Simulation summary

Calculations on the (1-20) facet of triclinic La17Sc6SbO36 (P1) with r2SCAN meta-GGA (remark: may be polar) yield a surface energy σ of 1.02 J m-2.
Calculations on the (211) facet of CsCl-type AuZn with r2SCAN meta-GGA yield a surface energy σ of 0.93 J m-2.
With r2SCAN+rVV10, we obtain for the (301) facet of orthorhombic CuSbS (Pnma) a surface energy σ of 0.48 J m-2.
Calculations on the (111) surface of HfZr3O (Pm-3m) with r2SCAN meta-GGA yield a surface energy σ of 1.87 J m-2.
Calculations on the (201) surface of Ca3MgTe4 (Cmmm) with r2SCAN meta-GGA yield a surface energy σ of 0.32 J m-2.
Calculations on the (001) surface of Ba3V2O7 (I4/mmm) with r2SCAN+rVV10 yield a surface energy σ of 0.54 J m-2.
With r2SCAN meta-GGA, we obtain for the (111) facet of cubic yttrium magnesium oxide Y3MgO (Pm-3m) a surface energy σ of 1.12 J m-2.
Calculations on the (100) facet of double perovskite Sr2CoNbO6 (Fm-3m) (non-spin-polarized) with r2SCAN meta-GGA yield a surface energy σ of 1.39 J m-2.
With r2SCAN meta-GGA, we obtain for the (211) facet of cubic zinc tantalum oxide Zn2Ta2O7 (Fd-3m) (remark: perhaps lowered by a distortion) a surface energy σ of 0.79 J m-2.
With r2SCAN meta-GGA, we obtain for the (10-10) facet of hexagonal intermetallic Sc2Co3Ir (P6_3/mmc) a surface energy σ of 1.95 J m-2.
Calculations on the (0001) facet of trigonal sodium copper antimonide NaCu3Sb2 (P-3m1) with r2SCAN meta-GGA yield a surface energy σ of 0.42 J m-2.
Calculations on the (101) surface of Hg8Cd3TiTe12 (P1) with r2SCAN+rVV10 yield a surface energy σ of 0.33 J m-2.
With r2SCAN meta-GGA, we obtain for the (213) facet of tetragonal intermetallic VFe4Co (P4/mmm) a surface energy σ of 2.80 J m-2.
With r2SCAN meta-GGA, we obtain for the (10-11) facet of rhombohedral intermetallic Ti3Ir3Al2 (R-3m) a surface energy σ of 1.28 J m-2.
Calculations on the (151) surface of TiNbB3 (Cmcm) with r2SCAN meta-GGA yield a surface energy σ of 3.21 J m-2.
Calculations on the (101) facet of tetragonal lanthanum tin telluride La4SnTe3 (I4/mmm) with r2SCAN+rVV10 yield a surface energy σ of 0.86 J m-2.
With r2SCAN meta-GGA, we obtain for the (012) facet of triclinic intermetallic Zr13Zn2 (P-1) a surface energy σ of 1.75 J m-2.
Calculations on the (321) facet of cubic intermetallic Sr3Au4Al4 (I-43m) with r2SCAN meta-GGA yield a surface energy σ of 0.87 J m-2.
Calculations on the (001) facet of tetragonal intermetallic NbZn2Ga (P4/mmm) with r2SCAN+rVV10 yield a surface energy σ of 2.05 J m-2.
With r2SCAN meta-GGA, we obtain for the (331) facet of cubic intermetallic NbV2 (Fd-3m) a surface energy σ of 2.83 J m-2.
Calculations on the (112) facet of tetragonal tantalum vanadium silicide Ta2V3Si3 (I4cm) with r2SCAN meta-GGA yield a surface energy σ of 2.48 J m-2.
Calculations on the (310) surface of MnCo (Pm-3m) with r2SCAN meta-GGA yield a surface energy σ of 2.33 J m-2.
With r2SCAN+rVV10, we obtain for the (211) surface of LiGaSe2 (I-42d) a surface energy σ of 0.66 J m-2.
With r2SCAN+rVV10, we obtain for the (20-1) facet of monoclinic AgGaSeS (Cc) a surface energy σ of 0.53 J m-2.
With r2SCAN meta-GGA, we obtain for the (31-2) facet of triclinic potassium orthostannate (K4SnO4) (P-1) a surface energy σ of 0.43 J m-2.
Calculations on the (0001) facet of trigonal calcium iron ruthenium oxide Ca7FeRu16O48 (P-31m) with r2SCAN meta-GGA (remark: may be polar) yield a surface energy σ of 1.01 J m-2.
Calculations on the (001) facet of tetragonal PrCoSbH (P4/nmm) with r2SCAN meta-GGA yield a surface energy σ of 1.11 J m-2.
With r2SCAN meta-GGA, we obtain for the (21-30) facet of 2H-zinc sulfide a surface energy σ of 0.51 J m-2.
Calculations on the (120) facet of monoclinic NaAsS2 (P2_1/c) with r2SCAN meta-GGA yield a surface energy σ of 0.20 J m-2.
Calculations on the (100) surface of Mn3Co4Al (Im-3m) with r2SCAN meta-GGA yield a surface energy σ of 2.26 J m-2.
Calculations on the (100) facet of tetragonal barium palladium silicide BaPdSi3 (I4mm) with r2SCAN meta-GGA yield a surface energy σ of 0.78 J m-2.
With r2SCAN meta-GGA, we obtain for the (0001) facet of hexagonal cesium praseodymium oxide CsPrO2 (P6_3/mmc) a surface energy σ of 0.37 J m-2.